crystal	space group	case	functional	remark	result	experimental value
NaGaO2	Pna21	-	r2SCAN+rVV10	-	ΔHf -2.1 eV atom⁻¹	-
Al₅InSe₁₂Zn₃	C2, monoclinic	-	HSE06	-	calculated bandgap 2.7 eV	-
Ca₃Ir₂O₁₂Sc₂Sr₃	R32, rhombohedral	(11-20) surface	r2SCAN	-	surface energy σ 1.0 J m-2	-
Fe₄HgMn	Cmcm, orthorhombic	-	r2SCAN	-	elongation of the Wulff shape 1.02; equilibrium morphology flatness 2.95; relative area of the most exposed facet family in the Wulff construction 60 %; mean specific surface energy of the Wulff polyhedron 0.95 J m-2; formation energy of a 5 nm nanoparticle 0.197 eV atom⁻¹; particle sphericity from the Wulff construction 0.74	-
GaMg₂N₄Sb	Pc, monoclinic	-	r2SCAN+rVV10	-	volume per atom 13 Å^3/atom	-
BaS₄Se₃	P3, trigonal	-	r2SCAN+rVV10	-	ΔHf -0.6 eV atom⁻¹	-
CHf₂O	Fd-3m, cubic	(111) surface	r2SCAN	-	surface energy σ 1.9 J m-2	-
O₁₄TiZn₁₃	P1, triclinic	-	r2SCAN	-	shear modulus μ 34 GPa; Young's modulus 95 GPa	-
Mn₅O₁₃Sr₅	P4/m, tetragonal	-	r2SCAN+U	-	ΔHf -2.6 eV atom⁻¹	-
BaO₆Sr₂	P-1, triclinic	-	HSE06	-	calculated Eg^dir 4.54 eV; calculated energy gap including spin-orbit interaction 4.54 eV	-
β-AgI	P63mc	-	r2SCAN+rVV10	-	shear modulus μ 4 GPa; Young's modulus 11 GPa	shear modulus = 4.4 GPa (β), Young's modulus = 12 GPa (β)
Al₄C₄Ti	P-3m1, trigonal	(0001) surface	r2SCAN	-	surface energy σ 1.1 J m-2	-
monoclinic PdSe₂	-	-	r2SCAN+rVV10	-	shear modulus μ 33 GPa; Young's modulus 84 GPa	-
CsSb₄Ta₁₄W₂₀	P4/mmm, tetragonal	-	r2SCAN	-	volume per atom 19 Å^3/atom	-
Cs₃CuF₁₂Pb₄	Immm, orthorhombic	-	DD-RSH-CAM	-	bandgap calculated with the DD-RSH-CAM functional 5.77 eV	-
Cu₂GeNi₂Zn₃	R-3m, rhombohedral	-	r2SCAN+rVV10	-	volume per atom 12 Å^3/atom	-
N₂TeZr₂	C2/c, monoclinic	-	HSE06	-	calculated bandgap 1.5 eV	-
HgZnSeS	R3m	(11-20) surface	r2SCAN+rVV10	-	ionization potential (IP) 5.9 eV	-
CoGa₂Ni₁₂Sb	P4/mmm, tetragonal	-	r2SCAN	the magnetic order is undecided	maximum atomic magnetic moment μ_max 2.12 μB; magnetisation μ0M 0.00 T; unsigned degree of spin polarisation at EF 0.00 %; energy change from FM to the most stable non-FM ordering -1 meV per magnetic atom	-
LaMgPS₆Si	R3, rhombohedral	-	r2SCAN+U ΔSCF, scaled to measurement	-	estimated E_abs (Ce³⁺, lowest 4f→5d) 2.66 eV	-
Mg5TeSe3S	P3m1	-	r2SCAN	-	r2SCAN electronic dielectric constant 6.00	-
InMnRu₂	Fm-3m, cubic	-	r2SCAN	-	volume per atom 15 Å^3/atom	-
Bi₁₄Br₁₆Pd	P-1, triclinic	(01-1) surface	r2SCAN+rVV10	-	surface energy σ 0.2 J m-2	-
Ga₄O₉Sc₂	C2/m, monoclinic	-	HSE06 with spin-orbit coupling where it matters	-	effective mass of electrons 0.48 mₑ	-
O₃PTl	P2₁/c, monoclinic	-	HSE06	-	magnetization M 0.0 μB per atom	-
AlSi₅Ta₃	C2, monoclinic	-	r2SCAN	-	shear modulus μ 144 GPa; Young's modulus 344 GPa	-
Rb2Ga7Te	R-3m	-	r2SCAN+rVV10	-	ΔHf -0.3 eV atom⁻¹	-
Al₇Mg₂	P-31m, trigonal	-	r2SCAN	-	magnetization M 0.0 μB per atom	-
C₂HgV₄	P-3m1, trigonal	-	r2SCAN	-	shear modulus μ 75 GPa; Young's modulus 199 GPa	-
Sc2MoAl3	R-3m	(11-23) surface	r2SCAN	-	WF 4.0 eV	-
wolframite-type MgO₄W	P2/c, monoclinic	neutral V_O, O-rich	r2SCAN+U	-	defect formation enthalpy ΔHf 5.6 eV	-
BeN₄Si₂Zn	Pc, monoclinic	(010) surface	r2SCAN	-	ionization potential (IP) 5.8 eV	-